| formula | space group | case | theory | remark | result | experiment |
|---|---|---|---|---|---|---|
| Zn4S2SeTe | Pm | - | PBE | - | unit-cell parameter a 6.606 Å; lattice parameter b 4.031 Å; c 6.974 Å | - |
| W2SSe3 | C2/m | sheet, 1 layer | PET-MAD-S 1.6+D3(BJ) (machine-learned potential) | - | cleavage energy Ecl 0.43 J/m² | - |
| Pt2TiS2Se4 | - | 2D sheet | rSCAN | doubtful | IP 5.86 eV | - |
| ZrHf3Te3S2Se3 | Cm | - | r2SCAN | doubtful: it includes the strain energy of another functional's geometry | enthalpy of formation -1.41 eV/atom | - |
| GaInSe2 | P63mc | 2D sheet, thickness of 2 layers | HSE06@PBE | - | calculated bandgap 1.68 eV | - |
| AuPd | R-3m | platinum dopant on a gold site (PtAu), -0.5% biaxial strain in the (0001) plane (cubic {111}), 1 in 16 substituted | PET-OMat-S (machine-learned potential) | - | substitution energy 0.26 eV | - |
| SiGe(100) | Pmma | 9.8 Å film with H-terminated surfaces | PBEsol | - | electron affinity 3.51 eV | - |
| AlBaSi | P-6m2 | gallium dopant on a silicon site (GaSi), dopant: Ga, 12.5% | AM05 | - | average DOS within approximately ±0.4 eV of the Fermi level 0.535 states/eV per atom | - |
| In4AsSb2P | Pm | - | PBE | - | enthalpy of formation -0.13 eV/atom | - |
| NiCs2O2 | I4/mmm | - | PBEsol | - | calculated bandgap 1.03 eV | - |
| 4H-GaSe | - | 2D sheet, thickness of 3 layers | r2SCAN+D3(BJ) | - | electron affinity 3.70 eV | GaSe (phase not stated): electron affinity = 3.35 eV |
| Janus SnSSe | P3m1 | 2D sheet, thickness of 2 layers | PBEsol+D3(BJ)+SOC | doubtful | electron affinity 5.60 eV | - |
| Sn2SeTe | P4/mmm | - | SevenNet-l3i5 (machine-learned potential) | - | cell volume per atom 30.3 Å³/atom | - |
| PbSnTe2 | R-3m | (11-20) surface, 6.8 Å film | WC | - | workfunction 4.27 eV | - |
| AlB2P3(11-20) | P3m1 | film 3.4 angstroms in thickness | r2SCAN | doubtful: it includes the strain energy of another functional's geometry | surface energy 0.71 J/m² | - |
| Ni3Co(0001) | P63/mmc | film 6.0 angstroms in thickness | LDA | - | magnetization M 0.96 μB per atom | - |
| TiGeO4 | C2/c | - | PBE0 | - | calculated largest energy gap near the Fermi level 5.057 eV; calculated energy gap between occupied and unoccupied states 5.057 eV | - |
| BaHCl | - | (100) thin film, roughly 9 Å in thickness, outermost Ba sites occupied by Sr | PBEsol | - | electron affinity 1.69 eV | - |
| FeNi(11-20) | P-6m2 | film 8.6 angstroms in thickness | PBEsol | doubtful | spin polarisation near the Fermi level -71.06 % | - |
| AcH2 | Fm-3m | neutral hydrogen vacancy defect (VH), simulation box of 48 atoms | PBEsol | - | average DOS within approximately ±0.4 eV of the Fermi level 0.324 states/eV per atom | - |
| HfZrSi2O8 | I-4 | - | PBE | - | enthalpy of formation -3.09 eV/atom | - |
| TaFeBa2O6 | P4/mmm | nitrogen dopant on an oxygen site (NO) (next to 1 Ta), dopant: N, 4.17% | PBE | - | M_tot per cell 16.65 Bohr magnetons; maximum spin magnetic moment on a single atom 3.593 Bohr magnetons | - |
| HfGeO4 | I-4m2 | (100) surface, 3.9 Å film | PBE | - | surface energy 0.72 J/m² | - |
| TiCoCuAl | P4mm | - | PBEsol | - | average DOS within approximately ±0.2 eV of the Fermi level 0.701 states/eV per atom; average Fermi velocity 3.024 10⁵ m/s | - |